Computed values

DFT-r2SCAN predicts that PbHgCu₂S₄ in I-42m (remark: without LO-TO splitting) has a maximum zone-center phonon frequency (no LO-TO splitting) of 296 cm-1. DFT-r2SCAN gives TiMoPtAl in Pmmm a volume per atom of 15 Å³ per atom. DFT-r2SCAN gives Zn₂FeMnY₄C₂ in I4/mmm (remark: doubtful: the cell and its end members may not have kept one structure) a ΔE_mix vs. P4/mmm Y₂FeZnC and P4/mmm Y₂MnZnC of -3.170 meV atom⁻¹. r²SCAN+rVV10 predicts that RhW₃ in Immm has a calculated energy gap of 0.0 eV. optB88-vdW gives Pt4Se3S in I-42m an E_f of -0.2 eV per atom. DFT-HSE06 predicts that NbAgKRbO₄ in I-4 has a calculated energy gap of 3.8 eV. DFT-HSE06 gives CdCu in P-6m2 (on the lattice of AuCu) a DOS within ~0.2 eV of E_F of 0.247 states/eV per atom and an average Fermi velocity of 14.23 10⁵ m/s. WC predicts that Bi₂Ba₅O₂ in P4/mmm has an E_f of -1.8 eV per atom. DFT-r2SCAN predicts that Hf2GeN in P63/mmc has a phonon-limited basal-plane resistivity at room temperature of 15.50 micro-ohm cm, a phonon-induced electrical resistivity in the c direction at room temperature of 35.96 micro-ohm cm, an electron-phonon interaction constant lambda of 0.581 and a conduction-electron mean free path at room temperature of 6.002 nm. EAM (force field) gives AgAu₅ in P-62m (sheared by +2.25% between the [0001] and [11-20] axes) a lowest zone-center optical phonon frequency (negative if imaginary) of 50.47 cm-1. MACE-MPA-0 (machine-learned potential) gives MnCo5Pt2 in I4/mmm an E_f of -0.1 eV per atom. vdW-DF3-opt1 gives Cd₃BeS₄ in I-42m a volume per atom of 22 Å³ per atom. DFT-PBEsol predicts that TaNbSi2P2 in P4mm has an in-plane ρλ product of 34.25 10⁻¹⁶ Ω m², a ρλ figure of merit for c-axis transport of 31.37 10⁻¹⁶ Ω m², a Voigt-Reuss-Hill Poisson ratio ν_VRH of 0.281, a speed of sound (longitudinal, polycrystalline) of 6.551 km s⁻¹, an aggregate shear-wave velocity V_S of 3.615 km s⁻¹ and an elastic Debye temperature θ_D of 488.2 K. r²SCANh+SOC predicts that CaSnO3 in C2/m has a calculated direct band gap of 3.818 eV. DFT-r2SCAN predicts that YSi2 in P6/mmm (+3.6% uniaxial strain along [1-100]) has a ⟨ε_⊥⟩ of -1.865 %. DFT-PBEsol gives MgLaAu2Zn2 in P-3m1 (remark: without LO-TO splitting) a maximum zone-center phonon frequency (no LO-TO splitting) of 217 cm-1.